According to transition-state theory on r2SCAN+rVV10, the reaction O-H* + Hf(NEtMe)4 → O-Hf(NEtMe)3* + HNEtMe (Hf(NEtMe)4 = tetrakis(ethylmethylamido)hafnium) at a full inhibitor layer of (dimethylamino)trimethylsilane (bound by SiMe3(NMe2) + H* → SiC3H9* + C2H7N; 2.5 per nm²), less one molecule per cell, on amorphous HfO2 with 6.7 OH per nm² (1.19 nm² cell, gas at 10 Pa) (remark: not checked against measurements; crowded by its periodic images; from a constrained structure, not a true saddle; one patch of a glass that a learned potential made; the top may be a constrained point on the way into the layer; with estimated vibrations) has a log₁₀ of the net reaction rate per surface site (s⁻¹) at 150 °C, side reactions ignored of -1.5 and a log₁₀ of the net reaction rate per surface site (s⁻¹) at 250 °C, side reactions ignored of -2.9.
According to optB88-vdW//r2SCAN+rVV10, the reaction Mo(CO)6 → Mo(CO)5* + CO* at a full inhibitor layer of butylphosphonic acid (bound by BuPO3H2 → PC4H10O3* + ½ H2; 5.6 per nm²), less one molecule per cell, on clean TiN (100) facet (in-plane cell area 1.78 nm²) (remark: not checked against measurements; a surface atom is drawn up, over an unknown barrier; from a constrained structure, not a true saddle) has a TS energy relative to separated reactants of 5.32 eV and an E_TS(inhibited) − E_TS(uninhibited), each at its best site of 6.14 eV.